Calculated properties

crystal & space group & theory & formation energy [eV per atom] \\
\hline
Fe$_{10}$S$_{21}$Zn$_6$ & P1, no. 1 & DFT-r2SCAN & -0.6 \\